Simulation summary

C15H9BrCl2O (P-1) / r2SCAN + SOC / spin splitting ΔE_VB 0.00 meV / linear-in-k valence-band spin-splitting parameter 0.00 eV Å / conduction-band spin splitting 0.00 meV / spin-splitting coefficient α_CB 0.00 eV Å
Ra2CdMoO6 (Fm-3m) / r2SCAN + SOC / spin splitting ΔE_VB 0.00 meV / linear-in-k valence-band spin-splitting parameter 0.00 eV Å / conduction-band spin splitting 0.00 meV / spin-splitting coefficient α_CB 0.00 eV Å
K2Tl3NpO6 (C2/m) / r2SCAN + SOC / spin splitting ΔE_VB 0.00 meV / linear-in-k valence-band spin-splitting parameter 0.00 eV Å / conduction-band spin splitting 0.00 meV / spin-splitting coefficient α_CB 0.00 eV Å
C38H32O4Si4 (P-1) / r2SCAN + SOC / spin splitting ΔE_VB 0.00 meV / linear-in-k valence-band spin-splitting parameter 0.00 eV Å / conduction-band spin splitting 0.00 meV / spin-splitting coefficient α_CB 0.00 eV Å
Na3SiS3 (P21/c) / r2SCAN + SOC / spin splitting ΔE_VB 0.00 meV / linear-in-k valence-band spin-splitting parameter 0.00 eV Å / conduction-band spin splitting 0.00 meV / spin-splitting coefficient α_CB 0.00 eV Å
C4H10ClN (Pnma) / r2SCAN + SOC / spin splitting ΔE_VB 0.00 meV / linear-in-k valence-band spin-splitting parameter 0.00 eV Å / conduction-band spin splitting 0.00 meV / spin-splitting coefficient α_CB 0.00 eV Å
C4H17N2O12P3Zn2 (Pc) / r2SCAN + SOC / spin splitting ΔE_VB 0.00 meV / conduction-band spin splitting 0.00 meV
TiP2H8Br6 (P-3m1) / r2SCAN + SOC / spin splitting ΔE_VB 0.00 meV / linear-in-k valence-band spin-splitting parameter 0.00 eV Å / conduction-band spin splitting 0.00 meV / spin-splitting coefficient α_CB 0.00 eV Å
AcZnTaO5 (C2/c) / r2SCAN + SOC / spin splitting ΔE_VB 0.00 meV / linear-in-k valence-band spin-splitting parameter 0.00 eV Å / conduction-band spin splitting 0.00 meV / spin-splitting coefficient α_CB 0.00 eV Å
YGeF7 (P21/c) / r2SCAN + SOC / spin splitting ΔE_VB 0.00 meV / linear-in-k valence-band spin-splitting parameter 0.00 eV Å / conduction-band spin splitting 0.00 meV / spin-splitting coefficient α_CB 0.00 eV Å
Rb2BO2(OH) (Pnma) / r2SCAN + SOC / spin splitting ΔE_VB 0.00 meV / linear-in-k valence-band spin-splitting parameter 0.00 eV Å / conduction-band spin splitting 0.00 meV / spin-splitting coefficient α_CB 0.00 eV Å
Cs3Bi(PO4)2 (P-3m1) / r2SCAN + SOC / spin splitting ΔE_VB 0.00 meV / linear-in-k valence-band spin-splitting parameter 0.00 eV Å / conduction-band spin splitting 0.00 meV / spin-splitting coefficient α_CB 0.00 eV Å
tellurium dibromide (TeBr2) (P1) / r2SCAN + SOC / spin splitting ΔE_VB 76 meV / conduction-band spin splitting 240 meV / spin-splitting coefficient α_CB 1.4 eV Å
C4H16B10 (C2/c) / r2SCAN + SOC / spin splitting ΔE_VB 0.00 meV / linear-in-k valence-band spin-splitting parameter 0.00 eV Å / conduction-band spin splitting 0.00 meV / spin-splitting coefficient α_CB 0.00 eV Å
Ga2AlTe3 (C2/m) / r2SCAN + SOC / spin splitting ΔE_VB 0.00 meV / linear-in-k valence-band spin-splitting parameter 0.00 eV Å / conduction-band spin splitting 0.00 meV / spin-splitting coefficient α_CB 0.00 eV Å
K2CeS3 (C2/m) / r2SCAN + SOC / spin splitting ΔE_VB 0.00 meV / linear-in-k valence-band spin-splitting parameter 0.00 eV Å / conduction-band spin splitting 0.00 meV / spin-splitting coefficient α_CB 0.00 eV Å
RbSiSe3 (P-1) / r2SCAN + SOC / spin splitting ΔE_VB 0.00 meV / linear-in-k valence-band spin-splitting parameter 0.00 eV Å / conduction-band spin splitting 0.00 meV / spin-splitting coefficient α_CB 0.00 eV Å
GeHTe (P-1) / r2SCAN + SOC / spin splitting ΔE_VB 0.00 meV / linear-in-k valence-band spin-splitting parameter 0.00 eV Å / conduction-band spin splitting 0.00 meV / spin-splitting coefficient α_CB 0.00 eV Å
Cs2MgZnP2 (Ibam) / r2SCAN + SOC / spin splitting ΔE_VB 0.00 meV / linear-in-k valence-band spin-splitting parameter 0.00 eV Å / conduction-band spin splitting 0.00 meV / spin-splitting coefficient α_CB 0.00 eV Å
KZnSb (P-6m2) / r2SCAN + SOC / spin splitting ΔE_VB 0.00 meV / conduction-band spin splitting 0.00 meV
Pa2O4S (R-3m) / r2SCAN + SOC / spin splitting ΔE_VB 0.00 meV / linear-in-k valence-band spin-splitting parameter 0.00 eV Å / conduction-band spin splitting 0.00 meV / spin-splitting coefficient α_CB 0.00 eV Å
BaYAgSeS2 (Cmcm) / r2SCAN + SOC / spin splitting ΔE_VB 0.00 meV / linear-in-k valence-band spin-splitting parameter 0.00 eV Å / conduction-band spin splitting 0.00 meV / spin-splitting coefficient α_CB 0.00 eV Å
P2S7 (P-1) / r2SCAN + SOC / spin splitting ΔE_VB 0.00 meV / linear-in-k valence-band spin-splitting parameter 0.00 eV Å / conduction-band spin splitting 0.00 meV / spin-splitting coefficient α_CB 0.00 eV Å
La3AgSiTe7 (P63) / r2SCAN + SOC / spin splitting ΔE_VB 98 meV / linear-in-k valence-band spin-splitting parameter 0.26 eV Å / conduction-band spin splitting 1 meV